First-principles data

crystal  space group  case  method  remark  result
Ti  P6₃/mmc  oxygen interstitial (Oᵢ), at 1 bar O₂, assuming no compound formation  r²SCAN  this method missed its lab check on heats of solution; beyond the dilute limit, so only a formal value  log10 of the solubility in O atoms per host atom (100 °C) 76.8; log10 of the solubility in O atoms per host atom (400 °C) 40.4; log10 of the solubility in O atoms per host atom (800 °C) 23.7
Rh  Fm3̄m  vacancy-trapped oxygen, exposed to O₂ gas at 1 bar, equilibrium vacancy population, compound formation suppressed  r²SCAN  not checked against measurements  log10 of the solubility in O atoms per host atom (100 °C) -21.7; log10 of the solubility in O atoms per host atom (400 °C) -13.7; log10 of the solubility in O atoms per host atom (800 °C) -9.9
Ta  Im-3m  interstitial O, under 1 bar each of H2O and H2, if no compound forms  r2SCAN+rVV10 on rescaled r2SCAN geometries  the same calculation in r2SCAN missed its lab check on heats of solution; beyond the dilute limit, so only a formal value  log10 of the solubility in O atoms per host atom (100 °C) 25.2; log10 of the solubility in O atoms per host atom (400 °C) 13.3; log10 of the solubility in O atoms per host atom (800 °C) 7.9
TiN  Fm-3m  interstitial O, under 1 bar of O2, if no compound forms  r2SCAN+rVV10 on rescaled r2SCAN geometries  not checked against measurements  log10 of the solubility in O atoms per host atom (100 °C) -31.8; log10 of the solubility in O atoms per host atom (400 °C) -19.9; log10 of the solubility in O atoms per host atom (800 °C) -14.4
W  Im3̄m  vacancy-trapped oxygen, exposed to O₂ gas at 1 bar, equilibrium vacancy population, compound formation suppressed  r²SCAN  not checked against measurements  log10 of the solubility in O atoms per host atom (100 °C) -19.2; log10 of the solubility in O atoms per host atom (400 °C) -12.3; log10 of the solubility in O atoms per host atom (800 °C) -9.0
IrAl  Pm-3m  interstitial O, under 1 bar of O2, if no compound forms  RPBE on rescaled r2SCAN geometries  not checked against measurements; the real crystal is probably full of vacancies, unlike this ideal one  log10 of the solubility in O atoms per host atom (100 °C) -20.4; log10 of the solubility in O atoms per host atom (400 °C) -13.2; log10 of the solubility in O atoms per host atom (800 °C) -9.8
Nb  Im3̄m  vacancy-trapped oxygen, exposed to O₂ gas at 1 bar, equilibrium vacancy population, compound formation suppressed  RPBE on rescaled r2SCAN geometries  not checked against measurements; beyond the dilute limit, so only a formal value  log10 of the solubility in O atoms per host atom (100 °C) 16.8; log10 of the solubility in O atoms per host atom (400 °C) 7.6; log10 of the solubility in O atoms per host atom (800 °C) 3.4
AlRu  Pm3̄m  oxygen interstitial (Oᵢ), at 1 bar O₂, assuming no compound formation  RPBE on rescaled r2SCAN geometries  not checked against measurements  log10 of the solubility in O atoms per host atom (400 °C) -2.7; log10 of the solubility in O atoms per host atom (800 °C) -3.3
Ta2N  P-31m  interstitial O, under 1 bar of O2, if no compound forms  r2SCAN+rVV10 on rescaled r2SCAN geometries  not checked against measurements; beyond the dilute limit, so only a formal value  log10 of the solubility in O atoms per host atom (100 °C) 20.6; log10 of the solubility in O atoms per host atom (400 °C) 9.1; log10 of the solubility in O atoms per host atom (800 °C) 3.9
NTa  P6̄2m  oxygen interstitial (Oᵢ), p(H₂O) = p(H₂) = 1 bar, assuming no compound formation  RPBE on rescaled r2SCAN geometries  not checked against measurements  log10 of the solubility in O atoms per host atom (100 °C) -10.4; log10 of the solubility in O atoms per host atom (400 °C) -7.0; log10 of the solubility in O atoms per host atom (800 °C) -5.3
Pd  Fm3̄m  oxygen interstitial (Oᵢ), at 1 bar O₂, assuming no compound formation  r²SCAN  this method missed its lab check on heats of solution; run without spin, though r2SCAN would give the crystal moments  log10 of the solubility in O atoms per host atom (100 °C) -12.0; log10 of the solubility in O atoms per host atom (400 °C) -8.7; log10 of the solubility in O atoms per host atom (800 °C) -7.1
Al₂Cu  I4/mcm  oxygen interstitial (Oᵢ), at 1 bar O₂, assuming no compound formation  r2SCAN+rVV10 on rescaled r2SCAN geometries  not checked against measurements; beyond the dilute limit, so only a formal value  log10 of the solubility in O atoms per host atom (100 °C) 50.3; log10 of the solubility in O atoms per host atom (400 °C) 25.6; log10 of the solubility in O atoms per host atom (800 °C) 14.2
Al₂Au  Fm3̄m  oxygen interstitial (Oᵢ), at 1 bar O₂, assuming no compound formation  PBEsol on rescaled r2SCAN geometries  not checked against measurements; beyond the dilute limit, so only a formal value  log10 of the solubility in O atoms per host atom (100 °C) 18.4; log10 of the solubility in O atoms per host atom (400 °C) 8.6; log10 of the solubility in O atoms per host atom (800 °C) 4.2
Co  P6₃/mmc  oxygen interstitial (Oᵢ), ferromagnetic, H₂O and H₂ partial pressures of 1 bar each, assuming no compound formation  PBEsol on rescaled RPBE geometries  the same calculation in RPBE missed its lab check on heats of solution  log10 of the solubility in O atoms per host atom (100 °C) -33.7; log10 of the solubility in O atoms per host atom (400 °C) -19.6; log10 of the solubility in O atoms per host atom (800 °C) -12.9
B₂Ti  P6/mmm  oxygen interstitial (Oᵢ), at 1 bar O₂, assuming no compound formation  r²SCAN  not checked against measurements  log10 of the solubility in O atoms per host atom (100 °C) -38.6; log10 of the solubility in O atoms per host atom (400 °C) -23.6; log10 of the solubility in O atoms per host atom (800 °C) -16.7
Ni  Fm3̄m  vacancy-trapped oxygen, FM order, equilibrium vacancy population, H₂O/H₂ mixture at 1 bar per gas, ignoring compound formation  r2SCAN on rescaled RPBE geometries  not checked against measurements; this functional tends to overestimate metals' moments  log10 of the solubility in O atoms per host atom (100 °C) -41.0; log10 of the solubility in O atoms per host atom (400 °C) -23.1; log10 of the solubility in O atoms per host atom (800 °C) -14.6
CoSi  P213  interstitial O, under 1 bar each of H2O and H2, if no compound forms  PBEsol on rescaled r2SCAN geometries  not checked against measurements  log10 of the solubility in O atoms per host atom (100 °C) -51.6; log10 of the solubility in O atoms per host atom (400 °C) -29.6; log10 of the solubility in O atoms per host atom (800 °C) -19.3
Ni₂Si  Pnma  oxygen interstitial (Oᵢ), p(H₂O) = p(H₂) = 1 bar, assuming no compound formation  PBEsol on rescaled r2SCAN geometries  not checked against measurements  log10 of the solubility in O atoms per host atom (100 °C) -36.6; log10 of the solubility in O atoms per host atom (400 °C) -21.3; log10 of the solubility in O atoms per host atom (800 °C) -14.0
Pt  Fm3̄m  oxygen interstitial (Oᵢ), p(H₂O) = p(H₂) = 1 bar, assuming no compound formation  r²SCAN  this method missed its lab check on heats of solution; run without spin, though r2SCAN would give the crystal moments  log10 of the solubility in O atoms per host atom (100 °C) -52.9; log10 of the solubility in O atoms per host atom (400 °C) -30.2; log10 of the solubility in O atoms per host atom (800 °C) -19.5
Al₃Ni₂  P3̄m1  oxygen interstitial (Oᵢ), p(H₂O) = p(H₂) = 1 bar, assuming no compound formation  r²SCAN  not checked against measurements; beyond the dilute limit, so only a formal value  log10 of the solubility in O atoms per host atom (100 °C) 2.2; log10 of the solubility in O atoms per host atom (400 °C) 0.6; log10 of the solubility in O atoms per host atom (800 °C) 0.0
Au  Fm3̄m  vacancy-trapped oxygen, vacancies in thermal equilibrium, H₂O and H₂ partial pressures of 1 bar each, neglecting compound formation  r²SCAN  not checked against measurements  log10 of the solubility in O atoms per host atom (100 °C) -48.3; log10 of the solubility in O atoms per host atom (400 °C) -27.1; log10 of the solubility in O atoms per host atom (800 °C) -17.1
V  Im-3m  interstitial O, under 1 bar each of H2O and H2, if no compound forms  r2SCAN+rVV10 on rescaled r2SCAN geometries  the same calculation in r2SCAN missed its lab check on heats of solution; run without spin, though r2SCAN would give the crystal moments; beyond the dilute limit, so only a formal value  log10 of the solubility in O atoms per host atom (100 °C) 33.5; log10 of the solubility in O atoms per host atom (400 °C) 17.8; log10 of the solubility in O atoms per host atom (800 °C) 10.7
Ag  Fm3̄m  vacancy-trapped oxygen, exposed to O₂ gas at 1 bar, equilibrium vacancy population, compound formation suppressed  RPBE on rescaled r2SCAN geometries  not checked against measurements  log10 of the solubility in O atoms per host atom (100 °C) -13.7; log10 of the solubility in O atoms per host atom (400 °C) -8.9; log10 of the solubility in O atoms per host atom (800 °C) -6.6
Hf  P63/mmc  interstitial O, under 1 bar of O2, if no compound forms  r2SCAN+rVV10 on rescaled r2SCAN geometries  the same calculation in r2SCAN missed its lab check on heats of solution; beyond the dilute limit, so only a formal value  log10 of the solubility in O atoms per host atom (100 °C) 78.2; log10 of the solubility in O atoms per host atom (400 °C) 41.3; log10 of the solubility in O atoms per host atom (800 °C) 24.3